Calculated properties

We ran optB86b-vdW on r2SCAN geometries on tantalum impurity atoms dissolved in cubic trinickel silicide (Ni3Si) in Pm-3m, cubic (element-rich limits at μi = μi(pure element) or where a vacancy formation energy reaches zero, other compounds neglected) (remark: not checked against measurements; a lower, disordered structure isn't counted; this route is in doubt) and found that its activation energy for interstitial diffusion at equilibrium under Ni-rich conditions, referenced to the most stable site is 6.85 eV and its activation energy for interstitial diffusion at equilibrium under Si-rich conditions, referenced to the most stable site is 5.24 eV.
We ran DFT (r2SCAN) on palladium impurity atoms dissolved in hexagonal vanadium(III) nitride (VN) in P-6m2, hexagonal (element-rich limits at μi = μi(pure element) or where a vacancy formation energy reaches zero, other compounds neglected) (remark: not checked against measurements) and found that its activation energy for interstitial diffusion at equilibrium under V-rich conditions, referenced to the most stable site is 8.69 eV and its activation energy for interstitial diffusion at equilibrium under N-rich conditions, referenced to the most stable site is 11.40 eV.
When vanadium impurity atoms dissolved in hexagonal tungsten monocarbide (WC) in P-6m2, hexagonal (element-rich limits at μi = μi(pure element) or where a vacancy formation energy reaches zero, other compounds neglected) is calculated with optB86b-vdW on r2SCAN geometries (remark: not checked against measurements), the activation energy for interstitial diffusion at equilibrium under W-rich conditions, referenced to the most stable site is 10.32 eV and the activation energy for interstitial diffusion at equilibrium under C-rich conditions, referenced to the most stable site is 10.81 eV.
When antimony impurity atoms dissolved in orthorhombic iridium monosilicide (IrSi) in Pnma, orthorhombic (element-rich limits at μi = μi(pure element) or where a vacancy formation energy reaches zero, other compounds neglected) is calculated with DFT (r2SCAN) (remark: not checked against measurements), the activation energy for interstitial diffusion at equilibrium under Ir-rich conditions, referenced to the most stable site is 5.79 eV and the activation energy for interstitial diffusion at equilibrium under Si-rich conditions, referenced to the most stable site is 4.33 eV.
When osmium impurity atoms dissolved in hexagonal molybdenum monocarbide (MoC) in P-6m2, hexagonal (element-rich limits at μi = μi(pure element) or where a vacancy formation energy reaches zero, other compounds neglected) is calculated with optB86b-vdW on r2SCAN geometries (remark: not checked against measurements), the activation energy for interstitial diffusion at equilibrium under Mo-rich conditions, referenced to the most stable site is 10.31 eV and the activation energy for interstitial diffusion at equilibrium under C-rich conditions, referenced to the most stable site is 10.76 eV.
When rhenium impurity atoms dissolved in trigonal ditantalum carbide (Ta2C) in P-3m1, trigonal (element-rich limits at μi = μi(pure element) or where a vacancy formation energy reaches zero, other compounds neglected) is calculated with RPBE on r2SCAN geometries (remark: not checked against measurements), the activation energy for interstitial diffusion at equilibrium under Ta-rich conditions, referenced to the most stable site is 8.55 eV and the activation energy for interstitial diffusion at equilibrium under C-rich conditions, referenced to the most stable site is 9.55 eV.
We ran RPBE on r2SCAN geometries on ruthenium impurity atoms dissolved in orthorhombic rhodium monosilicide (RhSi) in Pnma, orthorhombic (element-rich limits at μi = μi(pure element) or where a vacancy formation energy reaches zero, other compounds neglected) (remark: not checked against measurements) and found that its activation energy for interstitial diffusion at equilibrium under Rh-rich conditions, referenced to the most stable site is 3.58 eV and its activation energy for interstitial diffusion at equilibrium under Si-rich conditions, referenced to the most stable site is 5.16 eV.
When dissolved Cd in TaN in P-62m (rich limits set by the pure elements or spontaneous vacancies, ignoring other compounds) is calculated with DFT (r2SCAN) (remark: not checked against measurements; may not be converged with the cell's size; this route is in doubt), the activation energy for interstitial diffusion at equilibrium under Ta-rich conditions, referenced to the most stable site is 10.06 eV and the activation energy for interstitial diffusion at equilibrium under N-rich conditions, referenced to the most stable site is 12.76 eV.